When the (0 0 1) surface of Ra₂PdO₃ (space group Immm, No. 71) (6.7 Å thick film) is calculated with HSE, the mean distance to the nearest neighbour is 2.306 Å, the distance between the film's outermost nuclei is 4.082 Å and the shortest distance between two atoms is 2.041 Å.
When the (001) surface of LiO (space group Pnma) (6.2 Å film) is calculated with r²SCAN, the ionization potential is 4.08 eV.
We ran mBEEF on TiMo₂NbSe₈ (space group Pmm2, No. 25) and found that its density of states within about 0.4 eV of the Fermi level is 0.520 states/eV per atom.
When the (0 1 0) surface of Pb₃SeTe₂ (space group C2/c, No. 15) (20.2 Å thick film) is calculated with mBEEF, the ionization potential is 4.87 eV.
We ran r²SCAN on Ge substituting for Ga in LaY2Ga6 (space group P-31m) (1 in 18) and found that its density of states within about 0.4 eV of the Fermi level is 0.374 states/eV per atom.
When the (1 0 0) surface of BaAl₂Te₄ (space group P4/nbm, No. 125) (8.4 Å thick film) is calculated with HSE, the calculated smallest direct gap is 2.941 eV.
We ran r²SCAN on neutral Vac_C (next to 3 Ti and 3 V) in WTi₂VC₄ (space group R3̄m, No. 166) (32-atom supercell, elemental reference states) and found that its formation energy is 0.66 eV.
When the (100) surface of Nb5SiAs2 (space group I4/mcm) (10.0 Å film) is calculated with HSE, the density of states within about 0.2 eV of the Fermi level is 0.442 states/eV per atom.
When D022 niobium trialuminide is calculated with AM05, the density of states within about 0.4 eV of the Fermi level is 0.178 states/eV per atom.
We ran HSE on Ge substituting for N (5-fold site) in Rb2N3I (space group P4/mbm) (1 in 12) and found that its lattice constant a is 6.540 Å, its lattice constant c is 8.236 Å, its mean distance from the doped site to its nearest neighbour is 1.806 Å and its change in volume per atom is 7.139 %.
When CdSc₂In (space group C2/m, No. 12) is calculated with GGA-PBEsol, the volume is 21.4 Å³ per atom.
When neutral V_Se (site 2 of 4) in ordered Mg₀.₅Hg₀.₅Se (space group P1, No. 1) (32-site supercell) is calculated with HISS, the calculated widest gap near the Fermi level is 2.216 eV and the calculated gap between filled and empty levels is 2.216 eV.
We ran HSE on Zn_Ga (site 3 of 3) in Y₂PdCu₃Ga₄ (space group C222, No. 21) (1/12 substitution) and found that its substitution energy is 0.66 eV.
We ran r2SCAN+SOC on Sb substituting for Bi in Sc4ZrNi2Bi (space group Fmmm) (1 in 4) and found that its density of states within about 0.4 eV of the Fermi level is 0.948 states/eV per atom.
When neutral V_Ga in Sc₃RuRh₂Ga₃ (space group P6̄2m, No. 189) (27-site supercell) is calculated with HSE, the density of states within about 0.4 eV of the Fermi level is 0.547 states/eV per atom.
We ran HSEsol on the (101̄1) surface of PtAg (space group R3̄m, No. 166) (4.8 Å thick film) (remark: doubtful: it includes the strain energy of another functional's geometry) and found that its surface energy is 1.58 J/m².